First-principles data

| Formula | Space group | Functional | Electron eff. mass (ab plane) [m0] | Effective mass of electrons along the crystallographic c axis [m0] |
|---|---|---|---|---|
| rhombohedral B2Ga2O7Sr | R32, #155 | r2SCAN meta-GGA | 0.57 | 0.55 |